Simulation summary

r²SCAN gives AuGeP (C2) (remark: signs depend on the cell's orientation) an electrons' part of the Pockels coefficient (r32) of 2.94 pm/V, an electrons' part of the Pockels coefficient (r43) of 2.33 pm/V, an electrons' part of the Pockels coefficient (r12) of -1.29 pm/V, an electrons' part of the Pockels coefficient (r22) of -0.49 pm/V, an electrons' part of the Pockels coefficient (r61) of -0.99 pm/V and an electrons' part of the Pockels coefficient (r63) of 0.50 pm/V.
r²SCAN gives Y2Si(PO4)2(P2O7) (P21212) (remark: signs depend on the cell's orientation) an electrons' part of the Pockels coefficient (r41) of -0.12 pm/V, an electrons' part of the Pockels coefficient (r52) of -0.13 pm/V and an electrons' part of the Pockels coefficient (r63) of -0.13 pm/V.
r²SCAN predicts that wurtzite-stannite Li2CdGeS4 (remark: signs depend on the cell's orientation) has an electrons' part of the Pockels coefficient (r33) of -2.01 pm/V, an electrons' part of the Pockels coefficient (r23) of 1.07 pm/V, an electrons' part of the Pockels coefficient (r51) of 0.76 pm/V, an electrons' part of the Pockels coefficient (r42) of 0.99 pm/V and an electrons' part of the Pockels coefficient (r13) of 0.74 pm/V.
r²SCAN and r²SCAN+rVV10 gives Ag2SiSe3 (Cc) (remark: signs depend on the cell's orientation) an electrons' part of the Pockels coefficient (r11) of 3.02 pm/V, an electrons' part of the Pockels coefficient (r21) of -1.38 pm/V, an electrons' part of the Pockels coefficient (r62) of -1.72 pm/V, an electrons' part of the Pockels coefficient (r23) of 0.92 pm/V, an electrons' part of the Pockels coefficient (r42) of 0.99 pm/V and an electrons' part of the Pockels coefficient (r31) of -0.74 pm/V.
r²SCAN gives ordered inverse spinel magnesium indium oxide (P4_122) (remark: signs depend on the cell's orientation) an electrons' part of the Pockels coefficient (r41) of 0.00 pm/V.
r²SCAN and r²SCAN+rVV10 predicts that Te2SO7 (Pmn2_1) (remark: signs depend on the cell's orientation) has an electrons' part of the Pockels coefficient (r33) of 2.15 pm/V, an electrons' part of the Pockels coefficient (r23) of 1.21 pm/V, an electrons' part of the Pockels coefficient (r13) of -0.37 pm/V, an electrons' part of the Pockels coefficient (r42) of 1.16 pm/V and an electrons' part of the Pockels coefficient (r51) of -0.38 pm/V.
r²SCAN and r²SCAN+rVV10 gives defect chalcopyrite mercury gallium selenide (remark: signs depend on the cell's orientation) an electrons' part of the Pockels coefficient (r41) of -3.68 pm/V, an electrons' part of the Pockels coefficient (r63) of -3.52 pm/V, an electrons' part of the Pockels coefficient (r51) of 0.79 pm/V and an electrons' part of the Pockels coefficient (r13) of 0.76 pm/V.
r²SCAN predicts that CuBSeS (I212121) (remark: signs depend on the cell's orientation) has an electrons' part of the Pockels coefficient (r41) of 0.71 pm/V, an electrons' part of the Pockels coefficient (r52) of 0.74 pm/V and an electrons' part of the Pockels coefficient (r63) of 0.72 pm/V.